r²SCAN+D3(BJ) predicts that GaTlO2Cl2 (C2/c) has a theoretical band gap of 2.1 eV.
HSE06 predicts that AuZrBeLi (F-43m) has a theoretical band gap of 1.2 eV.
HSEsol+SOC gives AlAg (P4mm) a theoretical band gap of 0.0 eV.
AK13 gives InScY2N4 (Pmmm) (at 2.5 GPa) a theoretical band gap of 1.4 eV.
HISS gives PdNiCo2Zr2 (C2/m) a theoretical band gap of 0.0 eV.
r2SCAN gives Hg7Se4Te3 (R3m) a theoretical band gap of 0.0 eV.
HISS gives Al2Co2Ge (P-3m1) a theoretical band gap of 0.0 eV.
HSE06 gives GaCuMg2Se4 (I-42m) a theoretical band gap of 2.2 eV.